Calculated properties

We ran DFT-r2SCAN on In substituting for V in Fr2VBr6 [Fm-3m] (1 in 4) and found that its lattice constant a is 10.96 Å, its mean distance from the doped site to its 6 nearest neighbours is 2.707 Å and its change in volume per atom is 1.877 %.

When Cd substituting for Ca in Ca2WO5 [C2] (1 in 8) is calculated with HISS, the calculated widest gap near the Fermi level is 5.785 eV and the calculated gap between filled and empty levels is 5.785 eV.

When Lu5 O1 Si3 [Fmmm, orthorhombic] is calculated with OFR2, the density of states within about 0.4 eV of the Fermi level is 0.579 states/eV per atom.

We ran DFT-PBEsol on Br6 Na3 V1 [C2, monoclinic] and found that its volume is 29 Å³ per atom.

When P on the As site in As1 Cu2 O4 [I41/amd, tetragonal] (1 in 4) is calculated with DFT-r2SCAN, the substitution energy is -3.6 eV.

When Al1 Cu3 Ti2 [P63/mmc, hexagonal] is calculated with EAM (force field), the shear modulus (Hill average) is 32.32 GPa, the Young's modulus (Hill average) is 88.01 GPa, the elastic constant C11 is 161.2 GPa, the elastic constant C12 is 80.02 GPa, the elastic constant C13 is 74.03 GPa and the elastic constant C33 is 175.9 GPa.

We ran SevenNet-0 (machine-learned potential) on Al2SeSTe [Cc] and found that its volume is 28 Å³ per atom.

When Ga1 La2 Te1 [R-3m, rhombohedral] is calculated with DFT-PBEsol, the elastic Debye temperature is 196.5 K.